Calculated properties

crystal	space group	system	method	remark	result
Ca₄Ga₃Mg	P4/mmm	Hg-for-Ga substitution (Hg_Ga) (site 1 of 3), 1-in-12 replacement	GGA-PBEsol	-	substitution energy -0.31 eV
MoO₃W	R3c	-	GGA-PBEsol	-	density of states within about 0.4 eV of the Fermi level 0.145 states/eV per atom; energy of mixing from Mo2O3 and W2O3 in the R-3c structure -10.09 meV/atom
Al₈Cu(100) slab	I4/mmm	thickness t = 8.4 Å	r²SCAN	-	mean distance to the nearest neighbour 2.670 Å; distance between the film's outermost nuclei 6.680 Å; shortest distance between two atoms 2.626 Å
F₄Fr₂Ni	I4/mmm	-	GGA-PBEsol	-	volume 24.7 Å³/atom
Al₂Rh₃W(101) slab	P4/mmm	thickness t = 11.0 Å	r²SCAN+SOC	doubtful: it includes the strain energy of another functional's geometry	surface energy 2.62 J/m2
Rb2TiF5	Immm	(010) surface, 15.8 Å film	r²SCAN+D3(BJ)-ATM	-	surface energy 0.57 J/m2
S₅Sc₆Se(010) slab	C2/m	thickness t = 5.5 Å	r²SCAN	-	density of states within about 0.2 eV of the Fermi level 0.656 states/eV per atom
VFe5Pd2	I4/mmm	-	vdW-DF2	doubtful	calculated band gap 0.00 eV
Ir₃V	Pm-3m	-	r²SCAN+SOC	-	density of states within about 0.4 eV of the Fermi level 0.606 states/eV per atom
Ru₉Sb₈Zn₇	Fm-3m	Ge-for-Sb substitution (Ge_Sb) (4-fold site), 1-in-8 replacement	r²SCAN	-	lattice constant a 11.85 Å; mean distance from the doped site to its 4 nearest neighbours 2.538 Å; change in volume per atom -1.474 %
A15 IrMo₃	-	Cd-for-Mo substitution (Cd_Mo), 1-in-24 replacement	MACE-MPA-0 (machine-learned potential)	-	substitution energy 1.40 eV
Cl₆K₂SnSr	R3	neutral Sr-on-K antisite (Sr_K) (site 1 of 2), 30-atom cell, chemical potentials of the pure elements	GGA-PBEsol	-	defect formation energy -0.19 eV
ordered Cd₀.₆Zn₀.₄S₀.₈Te₀.₂	Imm2	neutral Te-on-Zn antisite (Te_Zn) (next to 4 S), 30-atom cell, chemical potentials of the pure elements	r²SCAN+D4	-	defect formation energy 3.42 eV
PtTe	R-3m	Na substituting for Pt, 1 in 14	optB88-vdW	-	density of states within about 0.4 eV of the Fermi level 0.498 states/eV per atom
ordered Nb₂In₀.₅Ga₀.₅B	P-6m2	Cd-for-In substitution (Cd_In), 1-in-4 replacement	PET-OMat-S (machine-learned potential)	-	substitution energy 0.53 eV
rock-salt calcium monoselenide	Fm-3m	-	r²SCAN	-	longitudinal speed of sound in a polycrystal 5.160 km/s; transverse speed of sound in a polycrystal 3.097 km/s; elastic Debye temperature 343.3 K
Co₄Fe₃MnNi₈	Pmm2	-	DFT-LDA	-	density of states within about 0.4 eV of the Fermi level 1.129 states/eV per atom; spin polarisation near the Fermi level -13.85 %; largest spin moment on one atom 2.806 μB
Co₂Ge₂Lu(100) slab	I4/mmm	thickness t = 3.9 Å	vdW-DF-cx	-	work function 4.28 eV
InGa2Al2P5	I-4m2	-	r²SCAN+D3(BJ)-ATM	-	energy of formation -0.56 eV/atom
Mg₂Ge (dimagnesium germanide)	P31m	Zn-for-Mg substitution (Zn_Mg) (4-fold site), 1-in-18 replacement	PET-OMat-S (machine-learned potential)	-	substitution energy 0.30 eV
AgCl₃Mg	P-31m	-	DFT-LDA	-	mean electron mass 0.41 m_e
Te₄Zr₅	I4/m	Mn-for-Zr substitution (Mn_Zr) (12-fold site), 1-in-15 replacement	DFT-LDA	doubtful: it includes the strain energy of another functional's geometry	substitution energy 1.77 eV
pseudo-hollandite Cr₅S₈Tl	-	-	PBEsol+DMFT	not the ground state	largest lasting moment of a d shell in the paramagnet 3.065 μB; largest instantaneous moment of a d shell 3.287 μB
NiAs-type palladium monotelluride	-	-	r²SCAN	-	density of states within about 0.4 eV of the Fermi level 0.505 states/eV per atom
C₄Hf₈N	R-3m	-	HSE	-	volume 15.0 Å³/atom
As₂Ni₃Sb₂(010) slab	P2₁/c	thickness t = 15.9 Å	r²SCAN+rVV10	-	work function 4.83 eV
Ga₈Pt₆Si	R-3	neutral Pt monovacancy (V_Pt), 30 atoms per supercell	N12	-	density of states within about 0.4 eV of the Fermi level 0.260 states/eV per atom
Ag₂BGaO₄	I-4	Cd-for-Ga substitution (Cd_Ga), 1-in-5 replacement	DD-r²SCANH	-	calculated gap between filled and empty levels 0.000 eV; net spin moment of the cell 1 μB; largest spin moment on one atom 0.124 μB
CaGe₂In₂	P-3m1	-	r²SCAN	-	density of states within about 0.2 eV of the Fermi level 0.098 states/eV per atom
stannite Cu2HgSnSe4	I-42m	Si substituting for Sn, 1 in 5	r²SCAN	-	lattice constant a 5.841 Å; lattice constant c 11.37 Å; mean distance from the doped site to its 4 nearest neighbours 2.326 Å; change in volume per atom -1.766 %
AuCuF₆	R-3	-	GGA-PBEsol	-	energy of formation -1.18 eV/atom
Mg4In2AsPN8	Pm	-	DFT-LDA	doubtful: it includes the strain energy of another functional's geometry	energy of mixing from Mg2InPN4 and Mg2InAsN4 in the Pmn21 structure 3.980 meV/atom